First-principles data

D022 TaPd₃, point defect Re_Pd (site 1 of 2), 1 in every 27 substituted by r2SCAN+SOC → substitution energy E_sub 1.57 eV
CaInAlF₆ (space group P312, trigonal), point defect La_Ca, 1 in every 6 substituted by WC (remark: doubtful: it includes the strain energy of another functional's geometry) → substitution energy E_sub 1.80 eV
ThSi2-type YSi₂ (space group I4₁/amd, tetragonal), point defect Ce_Y, 1 in every 10 substituted by HSE06 → substitution energy E_sub -0.41 eV
chalcopyrite MgSiAs₂, point defect Pt_Si, 1 in every 16 substituted by r2SCAN+D3(BJ) → substitution energy E_sub 1.89 eV